Calculated properties

Formula & Symmetry & Case & Functional & Result \\
\hline
monoclinic Ge1 S1 & Pm & - & DD-r²SCANH with spin-orbit coupling & DD-r2SCANH minimum direct gap minus fundamental gap 0.20 eV \\
Pb2RhTaO6 & Fm-3m & (311) surface & r2SCAN & surface energy 1.19 J m-2 \\